Computed values

Within ωB97M-V//ωB97X-D3(BJ), gaseous BCl3(NH3) (name: amminetrichloroboron) is found to have a Cl 3p share of the orbital emptied by vertical ionization of 100 % and a root-mean-square radius of the orbital emptied by vertical ionization of 2.1 Å. gaseous InCl3(py) (name: trichloro(pyridine)indium) was studied in ωB97M-V//ωB97X-D3(BJ), where its Cl 3p share of the orbital emptied by vertical ionization equals 99 % and its root-mean-square radius of the orbital emptied by vertical ionization equals 1.9 Å. Within ωB97M-V//ωB97X-D3(BJ), gaseous Si(GeH3)Cl3 (name: trichloro(germyl)silane) is found to have a Cl 3p share of the orbital emptied by vertical ionization of 44 %, a Ge 4p share of the orbital emptied by vertical ionization of 29 %, a H 1s share of the orbital emptied by vertical ionization of 8 %, a Si 3p share of the orbital emptied by vertical ionization of 8 %, a share of the orbital emptied by vertical ionization that lies outside the free atoms' occupied shells of 5 % and a root-mean-square radius of the orbital emptied by vertical ionization of 2.2 Å. Within ωB97M-V//ωB97X-D3(BJ), gaseous YCl3(OMe2) (name: trichloro(dimethyl ether)yttrium) is found to have a Cl 3p share of the orbital emptied by vertical ionization of 99 % and a root-mean-square radius of the orbital emptied by vertical ionization of 2.6 Å. Within ωB97M-V//ωB97X-D3(BJ), gaseous SnHCl3 (name: trichlorohydridotin) is found to have a Cl 3p share of the orbital emptied by vertical ionization of 100 % and a root-mean-square radius of the orbital emptied by vertical ionization of 2.3 Å. Within ωB97M-V//ωB97X-D3(BJ), gaseous AsHCl2 (name: dichloroarsine) is found to have a Cl 3p share of the orbital emptied by vertical ionization of 48 %, a As 4p share of the orbital emptied by vertical ionization of 29 %, a As 4s share of the orbital emptied by vertical ionization of 12 %, a H 1s share of the orbital emptied by vertical ionization of 10 % and a root-mean-square radius of the orbital emptied by vertical ionization of 1.9 Å. gaseous TiCl3(OSiH3) (name: trichloro(siloxo)titanium) was studied in ωB97M-V//ωB97X-D3(BJ), where its Cl 3p share of the orbital emptied by vertical ionization equals 100 % and its root-mean-square radius of the orbital emptied by vertical ionization equals 2.3 Å. Within ωB97M-V//ωB97X-D3(BJ), gaseous RuCl2(CO)2 (name: dicarbonyldichlororuthenium) is found to have a Cl 3p share of the orbital emptied by vertical ionization of 52 %, a Ru 4d share of the orbital emptied by vertical ionization of 42 % and a root-mean-square radius of the orbital emptied by vertical ionization of 2.0 Å.